## Ag5MgSbO6 in P-31c
DFT-r2SCAN results
O 2p orbital occupancy per atom: 5.1
occupied O 2p band centre relative to the VBM: -3.49 eV

## Tl3AcAs2O6 in P-3m1
DFT-r2SCAN results
Ac 5f orbital occupancy per atom: 0.6
occupied Ac 5f band centre relative to the VBM: -3.05 eV
As 4s orbital occupancy per atom: 1.2
occupied As 4s band centre relative to the VBM: -7.36 eV
As 4p orbital occupancy per atom: 1.8
occupied As 4p band centre relative to the VBM: -3.80 eV

## TlSrSbI6 in P312
r2SCAN+rVV10 results
Tl 6s orbital occupancy per atom: 2.0
occupied Tl 6s band centre relative to the VBM: -4.19 eV
Tl 6p orbital occupancy per atom: 1.0
Sb 5s orbital occupancy per atom: 2.0
occupied Sb 5s band centre relative to the VBM: -8.31 eV
Sb 5p orbital occupancy per atom: 2.4

## FeRhSn4 intermetallic in I422
DFT-r2SCAN results
Fe 3d orbital occupancy per atom: 6.8
occupied Fe 3d band center relative to the Fermi level: -2.73 eV
Rh 4d orbital occupancy per atom: 8.5
occupied Rh 4d band center relative to the Fermi level: -3.03 eV
Sn 5s orbital occupancy per atom: 1.5
occupied Sn 5s band center relative to the Fermi level: -7.36 eV

## lithium cerium manganese selenide (Li3Ce3MnSe8) in R-3m
DFT-r2SCAN results
Ce 5d orbital occupancy per atom: 1.9
Ce 4f orbital occupancy per atom: 1.1
occupied Ce 4f band center relative to the Fermi level: -0.54 eV
Mn 3d orbital occupancy per atom: 5.3
occupied Mn 3d band center relative to the Fermi level: -3.34 eV
Se 4p orbital occupancy per atom: 4.7

## barium iron aluminum fluoride (Ba2Fe2AlF11) in P3_2
r2SCAN+U results
Ba 5p orbital occupancy per atom: 6.0
occupied Ba 5p band centre relative to the VBM: -11.82 eV
Fe 3d orbital occupancy per atom: 6.1
occupied Fe 3d band centre relative to the VBM: -3.32 eV
Al 3p orbital occupancy per atom: 0.5
occupied Al 3p band centre relative to the VBM: -6.53 eV

## silver tin antimonide (Ag2SnSb) in C2/m
DFT-r2SCAN results
Ag 4d orbital occupancy per atom: 9.8
occupied Ag 4d band center relative to the Fermi level: -5.07 eV
Sn 5s orbital occupancy per atom: 1.7
occupied Sn 5s band center relative to the Fermi level: -6.87 eV
Sn 5p orbital occupancy per atom: 2.6
occupied Sn 5p band center relative to the Fermi level: -3.37 eV

## MgFe3Al9 intermetallic in C2/m
DFT-r2SCAN results
Fe 3d orbital occupancy per atom: 7.0
occupied Fe 3d band center relative to the Fermi level: -2.25 eV
Al 3p orbital occupancy per atom: 2.3
occupied Al 3p band center relative to the Fermi level: -4.06 eV

## yttrium(III) fluoride in Pm-3m
DFT-r2SCAN results
Y 4d orbital occupancy per atom: 0.9
occupied Y 4d band centre relative to the VBM: -1.47 eV
F 2p orbital occupancy per atom: 5.6
occupied F 2p band centre relative to the VBM: -0.86 eV

## CaAg2Bi2 intermetallic in Cmcm
r2SCAN+rVV10 results
Ag 4d orbital occupancy per atom: 9.9
occupied Ag 4d band center relative to the Fermi level: -4.74 eV
Bi 6s orbital occupancy per atom: 1.9
occupied Bi 6s band center relative to the Fermi level: -10.85 eV
Bi 6p orbital occupancy per atom: 3.8
occupied Bi 6p band center relative to the Fermi level: -2.39 eV

## SrGeV2O8 in C2/m
DFT-r2SCAN results
Ge 4s orbital occupancy per atom: 0.5
occupied Ge 4s band centre relative to the VBM: -7.48 eV
Ge 4p orbital occupancy per atom: 0.9
occupied Ge 4p band centre relative to the VBM: -4.82 eV
V 3d orbital occupancy per atom: 2.9
occupied V 3d band centre relative to the VBM: -3.05 eV

## Y(HF)(BF4)2F in P2_1/m
DFT-r2SCAN results
F 2p orbital occupancy per atom: 5.5
occupied F 2p band centre relative to the VBM: -2.14 eV